First-principles data

the (1 1 -2 11)[1-100] symmetric tilt grain boundary in hcp Ru | r2SCAN | closest Ru-Ru approach: 2.42 Å